Simulation summary

amorphous multicomponent oxide with In, Ga and Zn cations in a mole ratio of 1:3:2, O atom (bonded to 3 Ga; 2.73 Å from the defect) at an O vacancy holding one H (charge -1; as H on metal; the missing O was bonded to 1 In, 1 Ga and 1 Zn; nearest metals Zn at 1.8 Å, In at 2.3 Å, Ga at 2.8 Å, Zn at 3.2 Å and Ga at 3.5 Å) by r2SCAN (remark: such values missed their lab check; a learned potential made the glass; metals trap two of the electrons, and in HSE06 such forms are almost never as stable as charge +1; includes a lasting rearrangement of the glass) -> ¹⁷O quadrupolar coupling constant C_Q 5.86 MHz, η (EFG) 0.10
a-InGaZnO$_{4}$ obtained at a quenching rate of 270 K ps⁻¹, Zn atom (bonded to 4 O; 2.42 Å from the defect) (the lower in shift of 2 such) at an O vacancy holding two H (charge +2; as one H on metal and a hydroxyl; the missing O was bonded to 2 Ga and 1 Zn; nearest metals Ga at 1.8 Å, Zn at 1.9 Å, Ga at 2.4 Å, In at 2.8 Å and Zn at 3.6 Å) by r2SCAN (remark: not checked against measurements; a learned potential made the glass; includes a lasting rearrangement of the glass; without the cell's charged background, about 0.2 eV higher per unit of positive charge; with the core hole its sign may differ) -> initial-state Zn 1s core-level binding energy shift relative to the Zn average in the defect-free film 0.47 eV, initial-state Zn 1s core-level binding energy shift relative to the same atom in the defect-free structure 0.10 eV
pristine W(110), reaction AlMe3 → C3H8Al* + H* (by C-H scission; AlMe3 = trimethylaluminium) at a full inhibitor layer of acetic acid (bound by AcOH → C2H3O2* + ½ H2; 7.4 per nm²), less one molecule per cell,, 1.48 nm² cell by r2SCAN+rVV10 (remark: the inhibitors move aside, over an unknown barrier) -> Bader charge of the reacting W atom at the transition state 0.41 e, Bader charge of the reacting C atom at the transition state -1.01 e, Bader charge of the reacting H atom at the transition state -0.23 e
wurtzite ZnO (P63mc), Sn on Zn's site next to a vacancy of Zn, charge +1, spin 1/2, about C1 symmetry, nucleus: Zn with 4 O at 1.97 to 1.98 Å, 3.55 Å from the atom with the most spin by r2SCAN on HSE06 geometries -> ⁶⁷Zn quadrupolar coupling constant C$_{Q}$ -1.06 MHz, Voronoi atomic spin population ρ 0.002 electrons
polar orthorhombic HfO$_{2}$ (Pca2₁) with N on 3.12% of anion sites, charge-compensated by vacancies on 1.56% of O sites, stress-free, Hf32O61N2 cell, uniform polarization reversal with the polar and spacer layers swapping roles by HSE06 on r2SCAN+rVV10 geometries (remark: not checked against measurements; may be too low, as this method's own top may lie elsewhere; another path to the same state is lower) -> ferroelectric switching barrier 73.6 meV per formula unit
gas-phase electron-impact dissociative ionization RuO$_{2}$(OH)$_{2}$ + e⁻ → OH⁺ + RuO$_{2}$(OH) + 2e⁻ by PBE0-D3(BJ)//ωB97X-D3(BJ) (remark: not checked against measurements) -> E$_{th}$ (thermochemical, 0 K) 15.73 eV
single Sb dopant replacing a host atom 3.6 Å under the Cu(100) surface by rev-vdW-DF2 -> height of the antimony atom over the uppermost atoms of the pristine surface -3.47 Å, off-center displacement of Sb 0.08 Å, Sb–Cu NN distance 2.62 Å, net Bader charge of Sb 0.16 e, maximum host-atom displacement Δr$_{max}$ 0.21 Å
amorphous multicomponent oxide with In, Ga and Zn cations in a mole ratio of 5:1:6, O atom (bonded to 1 In and 3 Zn at 1.93 to 2.43 Å), defect-free, quenched sample 2 by r2SCAN with semicore states (remark: such values missed their lab check; a learned potential made the glass) -> ¹⁷O quadrupolar coupling constant C_Q -2.45 MHz
magnesium monoxide (MgO), Hf-for-Mg substitution (Hf$_{\mathrm{Mg}}$) by DD-RSH-CAM -> photoluminescence linewidth at 300 K for recombination of a valence-band hole with the defect in charge state +1 0.80 eV
two-Si-backed N dangling-bond trap near Si$_{3}$N$_{4}$ on polar-face GaN, 3.4 Å into the amorphous Si3N4 from interface 2, the N face, (000-1), of GaN against Si3N4 by r2SCAN (remark: one site in one model; the same calculation in HSE06 missed its lab check) -> energy of the 0/-1 transition level relative to the valence-band edge of GaN 1.27 eV
perovskite CaTiO$_{3}$ with 1 Ti replaced by Si in a supercell of 8 formula units, stress-free, space group P-1 by r2SCAN+rVV10 (remark: not checked against measurements) -> effective coordination number (ECN) of titanium 6, greatest distance of any Ti atom from its ideal site 0.00 Å, mean bond distance around Si 1.825 Å, length of the shortest bond to any silicon atom 1.820 Å, effective coordination number (ECN) of silicon 6, greatest distance of any Si atom from its ideal site 0.00 Å
NH$_{2}$/NH-terminated a-Si$_{3}$N$_{4}$ (4.3 NH$_{2}$ nm⁻², 4.3 NH nm⁻²), etch step (*N)2SiF2 + H2O(g) → (*N)SiF2(OH) + *NH (H2O breaking the Si-N back bond; once the site has reacted with 1 HF; the site also has a dative bond to *NH), at the Si that starts bonded to F at 1.64, F at 1.68, N at 1.86, N at 1.96 and N at 1.97 Å, whose 1.96 Å bond breaks, 1.16 nm² cell by rev-vdW-DF2//r2SCAN+rVV10 (remark: not checked against measurements; one patch of a glass that a learned potential made; one site of one small amorphous model; other bonds change too; the surface is metastable, as it has a lower form) -> energy of reaction from isolated reactants to product at the most favorable site sampled -3.56 eV
the reactant complex of the gas-phase ligand exchange In(CH3)3 + SiH3N(CH3)2 → In(N(CH3)2)(CH3)2 + SiH3CH3, singlet by ωB97X-D3(BJ) -> d(In–C) for the bond broken by the reaction 2.17 Å, MBO(In–C) for the bond broken during the reaction 1.04, d(Si–N) for the bond broken by the reaction 1.76 Å, MBO(Si–N) for the bond broken during the reaction 0.94, In–N distance (bond formed in the reaction) 2.42 Å, In–N Mayer BO (bond made in the reaction) 0.19
Nb$_{3}$S$_{4}$ (P6$_{3}$/m), r2SCAN structure by PBEsol -> Fermi velocity averaged over the Fermi surface 2.30 ×10⁵ m/s
interstitial chlorine in amorphous indium zinc oxide (In:Zn = 2:1), at a site where it rests at charge -1 as a chloride ion, with Cl bonded to Zn at 2.38 Å, Zn at 2.39 Å, In at 2.67 Å, Fermi level at the conduction band minimum, against ½Cl2 by HISS (remark: a learned potential made the glass; not checked against measurements; one site in one model; includes a lasting rearrangement of the glass) -> E$_{f}$ (q = -1) -0.52 eV
Nb(110) with 4.9 Cl per nm² on its terrace, etch step *NbCl3 + *Cl → NbCl4(g) (the Nb is an adatom, and takes Cl from the terrace), 1.23 nm² cell by r2SCAN+rVV10 (remark: not checked against measurements) -> ΔE$_{rxn}$ (to adsorbed products) 0.38 eV, reaction energy to the adsorbed product in its lowest form found -0.03 eV
NiAs-type CuSn by RPBE (remark: not checked against measurements) -> resistivity–mean free path product for transport along a, constant-λ approximation 8.79 ×10⁻¹⁶ Ω m², resistivity–mean free path product for transport along c, constant-λ approximation 10.5 ×10⁻¹⁶ Ω m², product of bulk resistivity and electron mean free path, averaged over current directions, with constant mean free path 9.28 ×10⁻¹⁶ Ω m²
surface reaction O$_{3}$_ads → O$_{2}$_ads + O_ads on Rh(111) with 4.0 × 10¹⁴ cm⁻² of preadsorbed Cl, 1.01 nm² cell by harmonic transition-state theory on RPBE//rev-vdW-DF2 (remark: an adsorbed state may be short-lived; it may split as it lands; a stray imaginary mode, so a lower structure may lie near; no saddle was found on the path) -> log10 k$_{fwd}$ (s⁻¹) at 200 °C 12.1, log10 k$_{fwd}$ (s⁻¹) at 300 °C 12.4, log10 k$_{fwd}$ (s⁻¹) at 400 °C 12.7
surface species AlH$_{2}$(pentane-2,4-dionato) on aluminum/scandium-terminated Al$_{3}$Sc(111), acac: acetylacetonate by rev-vdW-DF2 -> longest C–C bond in the adsorbed species 1.51 Å, largest Al-O bond length inside the adsorbate 1.84 Å, largest C-O bond length inside the adsorbate 1.46 Å, largest Al-H bond length inside the adsorbate 1.63 Å
the gas-phase reaction [AlH3]2 → 2 AlH3 by CCSD(T)//PBE0-D3(BJ) (remark: not checked against measurements) -> enthalpy change of dissociation at 298 K 145.0 kJ/mol
HfF$_{4}$ (100) surface, reaction Hf* + 4 F* + 3 HCl(g) → Hf vacancy + HfFCl3(g) + 3 HF(g) at a top Hf atom (originally bonded to 6 F), 1.52 nm² cell by RPBE//r2SCAN+rVV10 (remark: r2SCAN+rVV10 missed its lab check on which materials etch) -> energy of the overall reaction per atom removed 1.47 eV
Rh adatom on a free-standing 1T-SnS$_{2}$ monolayer with a nearest-neighbour S divacancy across the layer, one vacancy in the top and one in the bottom face by HSE06+rVV10 on r2SCAN+rVV10 geometries (remark: the same calculation in r2SCAN+rVV10 missed its lab check) -> binding energy at the most stable site, relative to the free atom (positive = bound) 5.79 eV, relative energy of the permeation transition state (reference: isolated atom) -3.51 eV, relative energy of the deepest site (zero: adatom on pristine sheet) -1.60 eV, energy of the penetration transition state referenced to the adatom on the pristine sheet 0.68 eV
formation of RuCl3 and SiH3Cl from RuCl4 and SiH3 via gas-phase abstraction by PBE0-D3(BJ)//ωB97X-D3(BJ) (remark: the same calculation in ωB97M-V missed its lab check on activation energies; a ground state's spin is unsure) -> enthalpic barrier on the quartet potential energy surface at 298 K with respect to infinitely separated reactants -207.3 kJ/mol
ordinary-density a-SiO$_{2}$ constructed with a bond-switching algorithm, one CH4 molecule, at one cell's lowest site, centred 3.2 Å from the nearest atom of the undisturbed glass, closest contact H to O 2.65 Å, at rest by r2SCAN+rVV10 (remark: the glass is a bond-switching model) -> net Bader charge on the molecule 0.02 e, maximum bond length in the molecule 1.094 Å, largest single-atom displacement of the glass network 0.02 Å, strain energy stored in the glass 0.00 eV